Computed values

optB86b-vdW gives an antiparallel bilayer of CdI2-type ZnBr2 on ZrS2 in AbC BaC stacking (sites lettered from the bottom, anions in capitals, strained to a common lattice) (remark: not checked against measurements; sensitive to the choice of valence shells) a ΔE vs. AbC AcB stacking of 10.84 meV per unit cell and an interlayer separation measured between the facing planes of atoms of 3.163 angstrom.
r2SCAN+rVV10 gives a bilayer of BiTeI (Te-Bi-I from the bottom) with its upper layer shifted 1/6 of the cell's long diagonal from AbC CbA stacking (sites lettered from the bottom, anions in capitals, AbC AcB is at 1/3) (remark: not checked against measurements) a ΔE vs. AbC AcB stacking of 56.29 meV per unit cell, an interlayer separation measured between the facing planes of atoms of 3.774 angstrom and a Δφ (electrostatic potential in vacuum, above minus below) of -757.7 mV.
HSE06-D3(BJ) on r2SCAN+rVV10 geometries predicts that a bilayer of HfSSe (Se-Hf-S from the bottom) on HfSe2 midway between AbC AcB and AbC BaC stacking (sites lettered from the bottom, anions in capitals, strained to a common lattice) (remark: not checked against measurements; sensitive to the layer spacing, which this method didn't relax) has a ΔE vs. AbC AcB stacking of 22.88 meV per unit cell.
r2SCAN+rVV10 gives a bilayer of HfSSe (S-Hf-Se from the bottom) on HfS2 with its upper layer shifted 1/6 of the cell's long diagonal from AbC CbA stacking (sites lettered from the bottom, anions in capitals, strained to a common lattice, AbC AcB is at 1/3) (remark: not checked against measurements) a ΔE vs. AbC AcB stacking of 37.17 meV per unit cell, an interlayer separation measured between the facing planes of atoms of 3.372 angstrom and a Δφ (electrostatic potential in vacuum, above minus below) of -28.3 mV.
r2SCAN+rVV10 predicts that a PtSSe-on-HfS2 heterobilayer at a fractional upper-layer shift of 7/12 of the long unit-cell diagonal from the AbC CbA registry, PtSSe ordered S-Pt-Se bottom to top (strain-matched to a common lattice, stacking letters run upward with anion sites capitalized, AbC AcB falls at 1/3) (remark: not checked against measurements) has a ΔE vs. AbC AcB stacking of 16.42 meV per unit cell, an interlayer separation measured between the facing planes of atoms of 3.088 angstrom and a Δφ (electrostatic potential in vacuum, above minus below) of 598.1 mV.